PBEsol gives Cu4Ge2Se3S3 (Pmm2) (1 + 1 superlattice) a density of states within about 0.4 eV of the Fermi level of 0.176 states/eV per atom. r2SCAN-L predicts that tetragonal Cr4In (I4/m) (remark: not the ground state; doubtful) has a density of states within about 0.4 eV of the Fermi level of 0.822 states/eV per atom.